Simulation summary

crystal  space group  theory  speed of sound (shear waves, polycrystal) [km/s]  Θ_D (elastic) [K]
AlGa3Ti2O10  Cm  MACE-MPA-0 (machine-learned potential)  3.816  567.2